formula & space group & method & remark & result \\
\hline
Cs23Ba3GdNi4F48 & P1 & r2SCAN+U & the magnetic order is undecided & maximum local magnetic moment 6.83 μ_B; magnetisation μ_0M 0.05 T; E(lowest non-FM order) − E(FM) 0.0 meV per magnetic atom \\
Ti5W3In2 & P4/nmm & DFT (r2SCAN) & the magnetic order is undecided & maximum local magnetic moment 0.41 μ_B; magnetisation μ_0M 0.00 T; spin polarization ratio at the Fermi energy (absolute value) 0.00 %; E(lowest non-FM order) − E(FM) -1 meV per magnetic atom \\